Calculations on the reaction SiCl2I* → SiCl2* + I* on Si-terminated hexagonal MoSi2(10-11) with rev-vdW-DF2 (remark: the surface itself rearranges) yield a breaking Si-I bond distance at the TS of 3.04 Å, a rigid-slab imaginary frequency at the first-order saddle point, given as a positive number of 118 cm^-1, a net Bader charge on the adsorbate in the activated complex of -0.45 e and a change in forward activation energy on including zero-point energy of -0.01 eV.